DFT results

* Cl replacing Al at the (101)[010] STGB in θ-CuAl2, 0.92 nm² per solute atom: RPBE (remark: not checked against measurements; a lower structure of the clean boundary exists; the solute relaxes over 1 Å off that site) segregation energy from a substitutional site in bulk CuAl2 (negative if bound) (most stable site) -1.04 eV